Simulation summary

With hybrid DFT (HSE06), we obtain for Hf2VAu (P4/mmm, tetragonal) (on the lattice of Ti2VAu) a theoretical band gap Eg of 0.0 eV.

With HISS+SOC, we obtain for K2GaYO4 (P2/m, monoclinic) a theoretical band gap Eg of 5.2 eV.

With hybrid DFT (HSE06), we obtain for SnSi3 (Cm, monoclinic) a theoretical band gap Eg of 0.8 eV.

With DFT (PBEsol), we obtain for Zr2GaSb3 (P-4m2, tetragonal) (+3.6% shear strain between [100] and [001]) a theoretical band gap Eg of 0.0 eV.